Simulation summary

PBE0-D3(BJ) gives gaseous AsF3 an As-F bond length (central atom to ligand) of 1.715 Å, an IAO charge on the central As of 1.55 e and a q_Bader(As), central atom of 2.06 e.
CCSD(T)//ωB97X-D3(BJ) gives gaseous MgCp (name: (cyclopentadienyl)magnesium) (remark: not checked against measurements) a first vertical ionization energy of 6.76 eV, an adiabatic IP of 6.58 eV, an electron affinity at the fixed neutral geometry of 0.80 eV, an EA_adiab of 0.95 eV and a VDE (anion) of 1.85 eV.
r2SCAN on r2SCAN+rVV10 geometries gives one He atom in amorphous phase of Si4O5N2 (at one cell's bottleneck, in a ring of 7 Si, 3 N and 4 O atoms, centred 2.21 Å from the nearest atom of the undisturbed glass, closest contact He to O 2.33 Å) (remark: not checked against measurements; a learned potential made the glass) an activation energy for permeation, from the gas phase to the top of the easiest path through the glass of 0.25 eV and a bottleneck energy of the easiest diffusion path through the glass, relative to the most stable site of 0.24 eV.
LDA predicts that boron-doped wurtzite Al0.67Sc0.33N (8.33% of cation sites) ((0001) film at 0% biaxial strain, one quasi-random Al28Sc16B4N48 cell) (remark: the same calculation in r2SCAN+rVV10 missed its lab check) has an electromechanical coupling coefficient k_t² of 18.8 %.
ωB97X-D3(BJ) predicts that gaseous IrF3(OH)⁻ (triplet, anion of: trifluoro(hydroxo)iridium) has a maximum Hirshfeld spin population ρ_s(F) of 0.08 and a Hirshfeld spin population on the hydroxo ligand of 0.18.
scalar-relativistic LDA predicts that the Kr–I pair (neutral atoms, isolated) (lowest electronic state found, spin-unrestricted) (remark: unlike r2SCAN's) has a number of spin-up minus spin-down electrons with the atoms 0.5 Å apart of 3.
r2SCAN+rVV10//rev-vdW-DF2 gives the reaction MoO2(CH3)Cl* + H* → MoO2Cl* + CH4* on Mo(110) (remark: this method puts whole depositions too far uphill) a reaction energy relative to isolated adsorbed species, without coadsorbate interactions of 0.55 eV.
PBE0-D3(BJ) gives the gas-phase reaction Ag(OMe) → AgH + HCHO (remark: not checked against measurements) a heat of reaction at 298 K (ΔH, negative if exothermic) of 46.6 kJ mol⁻¹ and a reaction entropy at 298 K and 1 bar of 128 J/(mol K).
r²SCAN gives Sb on the Mg site (Sb(Mg)) in B1 MgO (charge +1) an isotropic on-site force constant of Sb of 18.3 eV/Å².
PBEsol ΔSCF on r2SCAN+rVV10 geometries predicts that a surface Al atom (bonded to 3 N, and to N of the adsorbate; level with the adsorbate-free surface's top heavy atom) beside intact adsorbed pyridine on pristine AlN (10-10) facet (coverage 1.08 per nm²) (remark: its lab check passed, but had no case like this) has a ΔE_B(Al 2p3/2) relative to the substrate line of 0.39 eV.
HSE06 ΔSCF on r2SCAN geometries predicts that an O atom (neighbours Ga at 1.85 Å (which has 4 O), Ga at 1.88 Å (4 O), In at 2.12 Å (5 O); 3.12 Å from the defect) at an O vacancy (charge +2; the missing O was bonded to 1 In and 2 Ga; nearest metals Ga at 2.2 Å, In at 2.6 Å, Ga at 3.0 Å, Zn at 3.4 Å and In at 3.5 Å) in amorphous In-Ga-Zn oxide (In:Ga:Zn = 1:3:2) (remark: not checked against measurements; a learned potential made the glass; includes a lasting rearrangement of the glass; without the cell's charged background, about 0.2 eV higher per unit of positive charge) has a ΔBE(O 1s) relative to the O mean in the defect-free film of 0.31 eV.
HSE gives one Cl atom replacing one O atom in amorphous In-Ga oxide (In:Ga atomic ratio 3:1) (at an O site originally bonded to Ga at 1.81 Å, Ga at 1.99 Å, In at 2.10 Å) (remark: a learned potential made the glass; not checked against measurements; one site in one model) a reaction energy for filling the oxygen vacancy with ½Cl2 (charge state 0 → +1, Fermi level at the CBM, negative if favorable) of -1.07 eV and a reaction energy for filling the oxygen vacancy with ½Cl2 (charge state +2 → +1, Fermi level at the CBM, negative if favorable) of -0.65 eV.